Computed values

When CdPbSeTe [#160] is calculated with MACE-MPA-0 (machine-learned potential), the frequency of the lowest Γ-point optical mode (negative values denote imaginary frequencies) is 46.58 cm-1.

When Cu4As2Se [P-6m2] is calculated with rVV10 (remark: doubtful: it includes the strain energy of another functional's geometry), the formation energy per atom is 0.25 eV atom⁻¹.

We ran DFT (PBEsol) on SrHfZn6Ge3 [P-6] and found that its calculated Eg is 0.00 eV.

We ran PBE+D3 on LiNaClBr [#160] (-1.5% biaxial strain parallel to (0001)) and found that its cell volume per atom is 20.9 Å³ per atom.

When TaWMo2 [#10] is calculated with DFT (PBE), the frequency of the lowest Γ-point optical mode (negative values denote imaginary frequencies) is 141.9 cm-1.

When Zn2PbTe3 [P3m1] is calculated with DFT (r2SCAN), the hole effective mass mh* harmonically averaged over directions is 0.420 m₀.

We ran DFT (PBE) on Pb5Sn2S5Se2 [#160] (+3% biaxial (10-10) strain at constant perpendicular cell length) and found that its hole effective mass mh* harmonically averaged over directions is 0.216 m₀, its E_strain is 12.20 meV per atom and its half-trace of the in-plane stress tensor (compression negative) is 2.153 GPa.

We ran r²SCAN+D3(BJ) on GaB7N8 [#44] (at a pressure of 1 GPa) and found that its length of lattice vector a is 2.575 Å, its cell length b is 25.93 Å, its c is 4.542 Å, its density is 2.820 g/cc, its avg. NN distance rNN is 1.475 Å and its minimum first-shell distance around Ga is 1.643 Å.

When a two-dimensional (2D) nanosheet of PbSe (uniaxially strained in-plane by -0.5%, normal to a shortest lattice vector) is calculated with PET-OMat-S (machine-learned potential), the frequency of the lowest Γ-point optical mode (negative values denote imaginary frequencies) is 29.49 cm-1.

When CdCl2 [#166] (+3% biaxial strain parallel to (0001)) is calculated with PBE+D3(BJ) (remark: doubtful), the hole effective mass mh* harmonically averaged over directions is 1.411 m₀.

We ran DFT (LDA) on Pb2TiSnO6 [#87] and found that its cell volume per atom is 12.4 Å³ per atom.

When CaSnTi2O6 [#123] is calculated with MACE-MPA-0 (machine-learned potential), the G_VRH is 92.79 GPa, the Young's modulus (Voigt–Reuss–Hill average) is 238.3 GPa, the second-order elastic constant C11 is 318.7 GPa, the second-order elastic constant C12 is 113.7 GPa, the second-order elastic constant C13 is 114.8 GPa and the second-order elastic constant C33 is 333.3 GPa.

When BaAl2ZrO6 [#155] is calculated with DFT (PBEsol), the cell volume per atom is 10.7 Å³ per atom.

When YSc5N6 [#47] (+1.6% biaxial strain parallel to (001)) is calculated with DFT (PBEsol), the cell volume per atom is 12.0 Å³ per atom.

We ran MACE-MPA-0 (machine-learned potential) on InAlPSb [#156] and found that its second-order elastic constant C44 is 20.87 GPa, its νH is 0.336, its Vickers hardness (empirical model) is 3.266 GPa, its longitudinal acoustic velocity (polycrystalline average) is 4.443 km/s, its S-wave velocity of the polycrystalline material is 2.207 km/s and its Debye temperature derived from elastic moduli is 244.2 K.

When SnS [Pnma] (-1% uniaxial strain along [001]) is calculated with DFT (PBEsol), the E_strain is 0.240 meV per atom and the stress along the uniaxial loading direction (positive for tension) is -0.297 GPa.

When AuTe2I [#51] (+1.5% [001] uniaxial strain) is calculated with DFT (PBE), the E_strain is 0.728 meV per atom and the stress along the uniaxial loading direction (positive for tension) is 0.482 GPa.

We ran DFT (PBE) on Pb2GeSe3 [#156] and found that its cell volume per atom is 27.8 Å³ per atom.

We ran AIREBO (force field) on cubic diamond (C) (remark: doubtful: it includes the strain energy of another functional's geometry) and found that its ΔE relative to R-3m is -3.81 meV per atom.

We ran SCAN on MgSO4 [Cmcm] (-0.75% uniaxial strain along [010]) and found that its calculated minimum direct band gap is 6.661 eV.

When ZrGeO4 [#125] is calculated with MS2 (remark: doubtful: it includes the strain energy of another functional's geometry), the formation energy per atom is -2.62 eV atom⁻¹.

We ran DFT (PBEsol) on VNb2TaO8 [#6] (under +4.5% shear between [010] and [100]) and found that its net magnetization is 0.21 μB per atom.

When Ag3Cl2Br [#139] is calculated with DFT (PBEsol), the frequency of the lowest Γ-point optical mode (negative values denote imaginary frequencies) is 26.14 cm-1, the orientationally averaged electronic relative permittivity εr,∞ is 5.799, the long-wavelength index of refraction (isotropic average) is 2.408 and the optical birefringence (extraordinary minus ordinary) is 0.006.

We ran rigid-ion Morse (force field) on ordered Zr0.25Ti0.75O2 [#12] (+2% biaxial strain parallel to (001)) and found that its E_strain is 10.07 meV per atom and its half-trace of the in-plane stress tensor (compression negative) is 7.177 GPa.